First-principles data

chromium cobalt arsenide (CrCo$_5$As) (space group P4/mmm) by r2SCAN meta-GGA -> log moment slope with log volume 1.81, hydrostatic bulk modulus 154 GPa
In3SnSe4 (space group I4/mmm) by r2SCAN+rVV10 (remark: metallic, and in good metals electrons carry most of the heat) -> bulk over shear modulus 3.22, longitudinal sound speed 3.61 km/s, transverse sound speed 1.69 km/s, mean sound speed 1.90 km/s, Debye temperature 193 K, minimum lattice thermal conductivity 0.45 W/(m K)
europium zinc antimonide (EuZn$_2$Sb$_2$) (space group P-3m1) by r2SCAN+rVV10 -> plasma frequency 1.51 eV, rms Fermi velocity 4.55 ×10⁵ m/s, resistivity times mean free path 110 ×10⁻¹⁶ Ω m², lowest plasma frequency 0.86 eV, highest plasma frequency 1.75 eV, resistivity times mean free path along best axis 88.7 ×10⁻¹⁶ Ω m²
KBe$_2$(BO$_3$)F$_2$ (space group R32) by r2SCAN meta-GGA -> hole mass (in the ab plane) 2.4 m_e
BaSrInGa (space group Amm2) by r2SCAN meta-GGA -> absorption of a small sphere in water (400 to 700 nm) 27 μm²/μm³, absorption of a small sphere in water (700 to 1350 nm) 7.5 μm²/μm³
calcium manganese nitride (Ca$_3$MnN$_3$) (space group P6$_3$/m) by r2SCAN meta-GGA -> mean electron mass 2.30 m_e
C$_{10}$H$_{20}$I$_2$Si$_2$ (space group P-1) by r2SCAN+rVV10 -> distance to the next valence band 0.17 eV
Ca$_3$Cu$_4$Zn$_2$ intermetallic (space group C2/m) by r2SCAN meta-GGA -> elastic constant (C46) 6.7 GPa
C11H11BrO2S (space group Cc) by r2SCAN+rVV10 -> electrons per atom (filled shells, C 2p) 2.8, band centre from the valence band top (filled shells, C 2p) -4.90 eV, electrons per atom (filled shells, H 1s) 0.6, band centre from the valence band top (filled shells, H 1s) -5.26 eV, electrons per atom (filled shells, O 2p) 4.5, band centre from the valence band top (filled shells, O 2p) -4.00 eV
manganese aluminum carbide (Mn$_3$AlC) (space group Pm-3m) by r2SCAN meta-GGA -> interband ε2 (3 eV) 13, interband ε2 (5 eV) 9.3
strontium yttrium fluoride (Sr$_{13}$Y$_6$F$_{43}$) (space group R3) by r2SCAN meta-GGA -> energy of formation -4.31 eV/atom
TiMo$_2$Ga intermetallic (space group Ama2) by r2SCAN meta-GGA -> interband ε2 (0.5 eV) 100, interband ε2 (0.75 eV) 61, interband ε2 (1 eV) 42, interband ε2 (1.25 eV) 35, interband ε2 (1.5 eV) 35, interband ε2 (2 eV) 29
calcium gold gallium germanide (Ca$_2$Au$_3$GaGe$_4$) (space group P-4m2) by r2SCAN meta-GGA -> volume 20.3 Å³/atom
BaAgGa$_{11}$ intermetallic (space group C2/m) by r2SCAN meta-GGA -> plasma frequency 5.86 eV, rms Fermi velocity 8.84 ×10⁵ m/s, resistivity times mean free path 13.5 ×10⁻¹⁶ Ω m², lowest plasma frequency 5.09 eV, highest plasma frequency 6.40 eV, resistivity times mean free path along best axis 11.4 ×10⁻¹⁶ Ω m²
TiCoRuGa (space group F-43m) by r2SCAN meta-GGA -> energy of formation -0.60 eV/atom
Sc$_2$CuZn$_2$ intermetallic (space group C2/m) by r2SCAN meta-GGA -> interband ε2 (0.5 eV) 102, interband ε2 (0.75 eV) 54, interband ε2 (1 eV) 37, interband ε2 (1.25 eV) 28, interband ε2 (1.5 eV) 20, interband ε2 (2 eV) 11
KZnBr$_3$·2H$_2$O (space group P2$_1$/c) by r2SCAN meta-GGA -> bulk over shear modulus 2.19, longitudinal sound speed 2.70 km/s, transverse sound speed 1.44 km/s, mean sound speed 1.61 km/s, Debye temperature 181 K, minimum lattice thermal conductivity 0.44 W/(m K)
RaMg(CO$_3$)$_2$ (space group R-3m) by r2SCAN meta-GGA -> field gradient Vzz (C) 3.07 ×10²¹ V/m², field gradient's asymmetry (C) 0.00, field gradient Vzz (O) -12.5 ×10²¹ V/m², field gradient's asymmetry (O) 0.98, quadrupole coupling size (O) 7.72 MHz, highest NQR line (O) 2.05 MHz
yttrium hafnium sulfide (Y$_6$HfS$_8$) (space group Fm-3m) by r2SCAN meta-GGA -> wavelength (dip in reflectance) 420 nm, reflectance (dip in reflectance) 5 %
thallium lanthanum sulfide (TlLaS$_2$) (space group R-3m) by r2SCAN+rVV10 -> hole mass (in the ab plane) 0.60 m_e, hole mass (along c) 0.30 m_e
ErHCl (space group R-3m) by r2SCAN+rVV10 -> unscreened plasma energy of free electrons 1.61 eV, least unscreened plasma energy over polarisations 0.44 eV, lowest plasmon 3.87 eV, interband onset 0.43 eV, width of clear window above plasmon 2.10 eV, sunlight absorbed by an opaque piece 72 %
CsCaPmBr6 (space group P-31c) by r2SCAN+rVV10 -> mean electron mass 8.30 m_e
YPtAuGa2 (space group P4/nmm) by r2SCAN meta-GGA -> states at the Fermi level per eV per atom of its element (Y 4d) 0.79, states at the Fermi level per eV per atom of its element (Pt 5d) 0.24, states at the Fermi level per eV per atom of its element (Au 5d) 0.11, states at the Fermi level per eV per atom of its element (Ga 4s) 0.033, states at the Fermi level per eV per atom of its element (Ga 4p) 0.44
Sr$_2$AgGa$_4$Al$_3$ intermetallic (space group P-4m2) by r2SCAN meta-GGA -> interband ε2 (3 eV) 18, interband ε2 (5 eV) 4.7
Li2NpBr6 (space group P-31m) by r2SCAN+rVV10 -> effective density of valence states at 300 K 5.7e+19 per cm³, distance to the next valence band of its spin 0.23 eV, distance to the valence top of the other spin 0.84 eV
Ta$_3$Fe$_2$ intermetallic (space group P4/mmm) by r2SCAN meta-GGA -> interband ε2 (0.5 eV) 73, interband ε2 (0.75 eV) 60, interband ε2 (1 eV) 44, interband ε2 (1.25 eV) 33, interband ε2 (1.5 eV) 29, interband ε2 (2 eV) 22
Ga2Ti7O6 (space group C2/m) by r2SCAN meta-GGA -> elastic constant (C44) 110 GPa, elastic constant (C55) 102 GPa, elastic constant (C66) 103 GPa, elastic constant (C15) -6.4 GPa, elastic constant (C25) 28.1 GPa, elastic constant (C35) -23.0 GPa
GaCl4 (space group C2/m) by r2SCAN+rVV10 -> mean electron mass 18.00 m_e
magnesium iron oxide (Mg$_3$Fe$_2$O$_7$) (space group Cmc2$_1$) by r2SCAN+U -> electrons per atom (filled shells, Fe 3d) 5.6, band centre from the valence band top (filled shells, Fe 3d) -5.93 eV, electrons per atom (filled shells, O 2p) 5.2, band centre from the valence band top (filled shells, O 2p) -2.89 eV
scandium gallium telluride (Sc$_6$GaTe$_2$) (space group P-62m) by r2SCAN meta-GGA -> shear modulus 46.9 GPa, Young's modulus 116 GPa, Poisson ratio 0.24, density 4.87 g/cm³, hydrostatic bulk modulus 73.6 GPa, universal anisotropy index 0.10
iridium indium germanide (IrInGe) (space group P4/nmm) by r2SCAN meta-GGA -> resistivity times mean free path along worst axis 13.8 ×10⁻¹⁶ Ω m²
lithium beryllium iodide (Li$_2$BeI$_4$) (space group I-42m) by r2SCAN+rVV10 shifted to the HSE06 gap -> refractive index at 589 nm (across c) 1.92, refractive index at 589 nm (along c) 1.91